Computed values

Calculations on the Sn_Ga–F_N pair in gallium nitride (charge +1, C1 but nearly Cs symmetry) with HSE06 at r²SCAN's lattice yield a mean F–Ga distance (defect F to 2 Ga neighbours) of 2.034 angstrom.
Calculations on the F_As defect in gallium arsenide (charge 0, C2v symmetry) with r²SCAN yield a F–Ga separation averaged over 2 neighbours of the defect's fluorine atom (64-site supercell, single-k-point sampling) of 2.037 angstrom and a total spin magnetic moment of 0 μB.